Computed values

When Nb12Al13Co (P2/m) (far pair) is calculated with BEEF-vdW, the mean density of states in a window of roughly ±0.4 eV centred on EF is 0.602 states/eV per atom.